crystal	space group	theory	result
orthorhombic Br₅CdInRb₂	Cmc2₁	r2SCAN+rVV10	minimum Cd–Br interatomic distance 2.66 angstrom; minimum In–Br interatomic distance 3.00 angstrom; minimum Rb–Br interatomic distance 3.32 angstrom
tetragonal La₁₂Sn₃Y	P4/mmm	r²SCAN	dNN(La–La) 3.57 angstrom; minimum La–Sn interatomic distance 3.57 angstrom; minimum La–Y interatomic distance 3.60 angstrom
orthorhombic AlVW₂	Ama2	r²SCAN	minimum V–W interatomic distance 2.44 angstrom; dNN(W–W) 2.49 angstrom; minimum V–Al interatomic distance 2.69 angstrom
rhombohedral Ba₃La₃MgSe₈	R3̄m	r2SCAN+rVV10	minimum Mg–Se interatomic distance 2.87 angstrom; minimum La–Se interatomic distance 3.02 angstrom; minimum Ba–Se interatomic distance 3.23 angstrom
tetragonal Al₄Au₃InSr₂	P4̄m2	r²SCAN	minimum Au–Al interatomic distance 2.55 angstrom; minimum In–Al interatomic distance 2.74 angstrom; minimum Sr–Al interatomic distance 3.38 angstrom
Yb4Mg3H14	P-62m	r²SCAN	minimum Mg–H interatomic distance 1.81 angstrom; minimum Yb–H interatomic distance 2.25 angstrom
monoclinic I₆K₂Tc	P2₁/c	r2SCAN+rVV10	minimum Tc–I interatomic distance 2.74 angstrom; minimum K–I interatomic distance 3.49 angstrom
monoclinic PbRbS₄Ta	P2₁/m	r2SCAN+rVV10	minimum Ta–S interatomic distance 2.27 angstrom; minimum Pb–S interatomic distance 2.92 angstrom; minimum Rb–S interatomic distance 3.31 angstrom
orthorhombic CaMg₂N₄Tc	Pmn2₁	r²SCAN	minimum Tc–N interatomic distance 1.84 angstrom; minimum Mg–N interatomic distance 2.08 angstrom; minimum Ca–N interatomic distance 2.33 angstrom
monoclinic Br₆RbTiV	C2/c	r2SCAN+U+rVV10	minimum Ti–Br interatomic distance 2.59 angstrom; minimum V–Br interatomic distance 2.63 angstrom; minimum Rb–Br interatomic distance 3.36 angstrom
tetragonal IrMgPtTi	I4̄m2	r²SCAN	minimum Mg–Ir interatomic distance 2.71 angstrom; minimum Mg–Pt interatomic distance 2.71 angstrom; minimum Ti–Ir interatomic distance 2.71 angstrom
monoclinic Cs₂MnO₁₂P₄	P2₁/c	r2SCAN+U	minimum P–O interatomic distance 1.48 angstrom; minimum Mn–O interatomic distance 2.18 angstrom; minimum Cs–O interatomic distance 2.95 angstrom
triclinic C₁₀H₉BrN₄OS	P1̄	r2SCAN+rVV10	minimum C–S interatomic distance 1.68 angstrom; minimum C–Br interatomic distance 1.90 angstrom
tetragonal Ni₉ScV₂	P4/mmm	r²SCAN	minimum V–Ni interatomic distance 2.44 angstrom; dNN(Ni–Ni) 2.48 angstrom; minimum Sc–Ni interatomic distance 2.52 angstrom
triclinic C₇H₄O₂ClF	P1̄	r2SCAN+rVV10	minimum H–O interatomic distance 1.01 angstrom; minimum C–H interatomic distance 1.08 angstrom; minimum C–O interatomic distance 1.23 angstrom; minimum C–F interatomic distance 1.34 angstrom; dNN(C–C) 1.38 angstrom; minimum C–Cl interatomic distance 1.72 angstrom
rhombohedral GaTe₂Y	R3̄m	r2SCAN+rVV10	minimum Y–Te interatomic distance 3.09 angstrom; minimum Ga–Te interatomic distance 3.18 angstrom